DFT results

A neutral H interstitial defect in TaCr$_{3}$Ag$_{2}$S$_{8}$ [P2/m] (28-atom cell) was studied in r²SCAN+rVV10 (remark: not the ground state), where its total spin magnetic moment of the cell equals 19 Bohr magnetons and its maximum local spin moment equals 2.890 Bohr magnetons.
Within rev-vdW-DF2, Si on the Ga site (site 3 of 8) in ordered GaSe$_{0.625}$S$_{0.375}$ [P3m1] (12.5% Si) (remark: doubtful) is found to have a total spin magnetic moment of the cell of 0.265 Bohr magnetons and a maximum local spin moment of 0.038 Bohr magnetons.
Within r²SCAN+D3(BJ), a neutral Ca antisite on the Rb site in CaRbCl$_{3}$ [R3c] (40-atom cell) is found to have a total spin magnetic moment of the cell of 1 Bohr magnetons and a maximum local spin moment of 0.181 Bohr magnetons.
As on the O site (4-fold site) in SnCa$_{2}$O$_{4}$ [Pbam] (1 in 16) was studied in PBEsol, where its total spin magnetic moment of the cell equals 1 Bohr magnetons and its maximum local spin moment equals 0.443 Bohr magnetons.